Computed values

Task: estimate the HSE06 on r²SCAN geometries result for an O atom (neighbours Ga at 1.87 Å (which has 4 O), In at 2.04 Å (5 O), In at 2.11 Å (4 O); 2.51 Å from the defect) at an O vacancy holding one H (charge -1; as H on metal; the missing O was bonded to 1 Ga and 2 Zn; nearest metals Zn at 1.3 Å, Zn at 1.6 Å, Ga at 1.7 Å, In at 3.1 Å and Zn at 3.5 Å) in amorphous InGaZnO4 of low density (5.24 g/cm³) (remark: such values missed their lab check; a learned potential made the glass; metals trap two of the electrons, and in HSE06 such forms are almost never as stable as charge +1).
Answer: ¹⁷O quadrupolar coupling constant C_Q 4.68 MHz and quadrupole asymmetry parameter η 0.78